Simulation summary

- Al<sub>3</sub>In<sub>3</sub>Sb<sub>4</sub>As<sub>2</sub> (space group No. 156): r²SCAN ρ<sub>calc</sub> 4.906 g/cm^3, mean NN distance 2.643 Å, cell parameter a 4.390 Å, c-axis length 21.54 Å, average first-shell bond length around the In site 2.733 Å
- cubic Laves phase PuRu<sub>2</sub>: GGA-PBEsol ρ<sub>calc</sub> 14.66 g/cm^3, mean NN distance 2.765 Å, cell parameter a 7.395 Å, ⟨d⟩ from the Ru site to its 6 NNs 2.615 Å; vs lab value: density 14.06 g/cm³ (Cu2Mg type, from X-ray cell), a = 7.474 Å (C15 Cu2Mg type)
- Hf<sub>4</sub>MgN<sub>2</sub>Se (space group No. 187): r²SCAN ρ<sub>calc</sub> 10.83 g/cm^3, mean NN distance 2.420 Å, cell parameter a 3.299 Å, c-axis length 13.75 Å, ⟨d⟩ from the Se site to its 6 NNs 2.718 Å
- neon (space group No. 225), at 4 gigapascals: HSE06+D3 ρ<sub>calc</sub> 2.476 g/cm^3; vs lab value: Ne (fcc, Fm-3m) at ambient pressure: density 1.508 g/cm³ (4 K)
- Hf<sub>6</sub>SnBi<sub>2</sub> (space group No. 189), P-62m-ordered, unlike-pair fraction 42%: r²SCAN ρ<sub>calc</sub> 13.01 g/cm^3, mean NN distance 2.916 Å, cell parameter a 7.706 Å, c-axis length 7.981 Å
- Ce<sub>2</sub>CuAuO<sub>2</sub>S<sub>2</sub> (space group No. 11): GGA-PBEsol ρ<sub>calc</sub> 8.234 g/cm^3, mean NN distance 2.395 Å, cell parameter a 7.803 Å, unit-cell edge length b 3.766 Å, c-axis length 8.803 Å, β (conventional cell) 96.87 °
- AlBiO3 (space group P-3m1): r²SCAN ρ<sub>calc</sub> 7.596 g/cm^3, mean NN distance 2.136 Å, cell parameter a 3.329 Å, c-axis length 12.94 Å, ⟨d⟩ from the Al site to its 4 NNs 1.966 Å; vs lab value: AlBiO3 (perovskite, R3c): density 8.201 g/cm³ (from unit-cell volume)
- La<sub>2</sub>NiSn (space group No. 62): r²SCAN ρ<sub>calc</sub> 6.715 g/cm^3, mean NN distance 2.767 Å, cell parameter a 8.438 Å, unit-cell edge length b 4.603 Å, c-axis length 11.59 Å, average first-shell bond length around the Sn site 2.746 Å
- Nb5Ni (space group P4/mmm): r²SCAN ρ<sub>calc</sub> 8.641 g/cm^3, mean NN distance 2.775 Å, cell parameter a 3.283 Å, c-axis length 9.330 Å, ⟨d⟩ from the Ni site to its 8 NNs 2.724 Å
- As<sub>6</sub>WO<sub>12</sub> (space group No. 148): HSE ρ<sub>calc</sub> 4.294 g/cm^3, mean NN distance 1.801 Å, cell parameter a 10.86 Å, c-axis length 9.383 Å, ⟨d⟩ from the As site to its 7 NNs 2.629 Å
- Zr<sub>2</sub>PtNiSi<sub>2</sub> (space group No. 160): r²SCAN ρ<sub>calc</sub> 7.730 g/cm^3, mean NN distance 2.534 Å, cell parameter a 4.213 Å, c-axis length 20.64 Å, average first-shell bond length around the Zr site 2.738 Å
- TaV<sub>2</sub>C<sub>2</sub> (space group No. 71): r²SCAN ρ<sub>calc</sub> 8.968 g/cm^3, mean NN distance 2.047 Å, cell parameter a 3.012 Å, unit-cell edge length b 4.020 Å, c-axis length 9.385 Å, ⟨d⟩ from the Ta site to its 4 NNs 2.177 Å